Calculated properties

DFT (r2SCAN) predicts that RuPd2NiSi4 (#6) (-0.5% axial strain in the [010] direction) has a theoretical band gap of 0.0 eV. PBEsol+SOC predicts that U2RuGa8 (#123) (remark: not the ground state; doubtful) has a theoretical band gap of 0.0 eV. hybrid DFT (HSE06) predicts that SrCaMg4Al4N8 (P1) (+2.25% biaxial strain in the (001) plane) has a theoretical band gap of 3.4 eV. DD-RSH-CAM predicts that C5As4 (#161) has a theoretical band gap of 3.1 eV.